DFT results

⅔ F + ⅓ SH on Si(111)
functional: VASP (PBE)
grafting energy: -0.695 eV per site
ionisation potential: 5.83 eV
electron affinity: 5.26 eV

Br|Ge1Si1|CH3 at −1% strain with 19×10¹² electrons per cm²
functional: our DFT code (LDA, rigid bands)
Stark shift of the gap: 59 meV
capacitance-equivalent thickness: 1.40 nm